Simulation summary

At the PBEsol (partly with r2SCAN force constants) + T-matrix and Boltzmann transport level, Ce on a lattice site in C (Fd-3m, cubic) (neutral, 1e20 defects/cm³) (remark: the same calculation in r2SCAN missed its lab check; from a small supercell, whose images affect the defect strongly) shows a relative lowering of the 300 K lattice thermal conductivity of 84 % and a thermal resistivity increment ΔW (300 K) of 2.2 m K/kW.
At the r2SCAN-D4//ωB97X-D3(BJ) level, the gas-phase dissociation IrO3 → IrO2 + O (remark: not checked against measurements) shows a bond dissociation energy at 0 K of 5.06 eV.
At the RPBE//rev-vdW-DF2 level, the reaction Al(CH3)3F* → Al(CH3)3* + F* on Ru(0001) (remark: a bond is so stretched that an adsorbate may be little more than its pieces; a pose with a barely broken bond is lower; only an estimate, as no saddle converged; the top lies below the separated reactants or products) shows an activation energy from the adsorbed reactant of 1.19 eV.
At the DFT-r2SCAN level, W at the Σ5 (310)[001] symmetric tilt grain boundary in fcc Ir (substituting for Ir, 1.07 solute atoms per nm²) shows a shortest W–Ir interatomic distance of 2.62 Å, a Bader charge of the W solute of 1.40 e and an expansion normal to the boundary relative to the clean boundary of 0.00 Å.
At the PBEsol on r2SCAN+rVV10 geometries level, the 8-formula-unit CaTiO3 perovskite supercell with 4 La substituted for Ca and 4 Al for Ti (one quasi-random cell, stress-free, space group P1, pseudocubic axes a ≤ b ≤ c) (remark: not checked against measurements) shows a site-averaged aa component of the O Born effective charge tensor of -2.68 e, an average Born effective charge of O along the b axis of -2.69 e and an avg. O Born effective charge (BEC, cc component) of -2.72 e.
According to ωB97M-V/SMD//B3LYP-D4 with no outer waters, the aqueous equilibrium [ZrF2(OH)2(H2O)2] + HF + H2O ⇌ [ZrF3(OH)(H2O)4] (remark: not checked against measurements, and ωB97M-V/SMD's mean absolute error on binding constants is 8.1 log units) has a log K_eq at 25 °C of 5.0 and a standard reaction Gibbs energy at 25 °C of -28.4 kJ mol⁻¹.
According to PBE0-D3(BJ)/SMD//B3LYP-D4 with 12 explicit outer waters, [CrF2(H2O)4]⁺ + F⁻ ⇌ [CrF3(H2O)3] + H2O in water (remark: the same calculation in ωB97M-V/SMD missed its lab check; the method's mean absolute error on like measurements is 2.2 log units) has a common logarithm of the equilibrium binding constant at 25 °C of 2.4.
According to ωB97M-V//ωB97X-D3(BJ), the breakup of the free negative ion ZrOI2⁻ into ZrOI and I⁻ fragments (remark: not checked against measurements) has a dissociation energy at 0 K of 2.96 eV.
According to scalar-relativistic r2SCAN, the cesium–mercury neutral-atom pair in isolation (lowest electronic state found) has a relative energy E_rel of the second-lowest vs. the lowest electronic configuration found at 3.75 Å of 0.66 eV.
According to DFT-PBEsol, the band of the symmetric C-H stretch of CH2 bonded to C and Si (mixed with the symmetric C-H stretch of CH2 bonded to two C; one mode per cell) at the reacting site after the step Si-H* + Si(nPr)Cl3 → Si-Si(nPr)Cl2* + HCl on H-saturated Si(100)-2×1 (two H per dimer, one on each Si) (1.2 nm² cell) (remark: not checked against measurements; the product may have lower forms) has an IR band intensity per simulation cell (electric field along the surface normal) of 2.6 km/mol.
At the PBEsol at r2SCAN's lattice level, the H-Si pair (H_i–Si_Hf) in ordered Hf0.5Zr0.5O2 (Pc, monoclinic) (polar orthorhombic phase, Hf and Zr in alternate (001) planes, charge -1, C1 symmetry, local vibrational mode: the 3rd highest of 6, a bend or wag of H across its bond to Si) shows a harmonic vibrational wavenumber of 898 cm-1.
According to RPBE on r2SCAN geometries, vacancy-mediated migration of Ge in Al3Sc (Pm-3m, cubic) (on Al's site, paired with a vacancy of Al) (remark: the same calculation in r2SCAN missed its lab check) has a Q at fixed vacancy concentration of 0.81 eV.
At the LAK on r2SCAN geometries level, an O atom (bonded to 1 In, 1 Ga and 2 Zn; 3.50 Å from the defect) at an O vacancy (charge 0; the missing O was bonded to 1 Ga and 3 Zn; nearest metals Ga at 1.5 Å, Zn at 1.5 Å, Zn at 2.6 Å, Zn at 2.7 Å and Ga at 3.6 Å) in amorphous InGaZnO4 (remark: such values missed their lab check; a learned potential made the glass) shows an oxygen-17 quadrupolar coupling C_Q of -1.73 MHz.
According to ωB97M-V//ωB97X-D3(BJ), the gas-phase dissociative electron attachment e⁻ + Si(NHSiMe3) → Si⁻ + NHSiMe3 (remark: not checked against measurements) has a thermochemical onset at 0 K of 3.35 eV.
At the RPBE level, an Al vacancy in PtAl2 (Fm-3m, cubic) (remark: the same calculation in r2SCAN missed its lab check on diffusion in compounds) shows a migration energy ΔE_m of 0.91 eV and a diffusion activation energy Q, E_f + E_m, stoichiometric composition at 300 °C of 2.70 eV.
According to scalar-relativistic LDA, the silicon–nickel neutral-atom pair in isolation (lowest electronic state found, relative to the separate atoms) (remark: not checked against measurements) has a V(r = 0.2 Å) of 7469.4 eV, a V(r = 0.25 Å) of 4734.0 eV, a V(r = 0.3 Å) of 3086.5 eV, a V(r = 0.35 Å) of 2088.2 eV, a V(r = 0.4 Å) of 1453.7 eV and a V(r = 0.45 Å) of 1039.0 eV.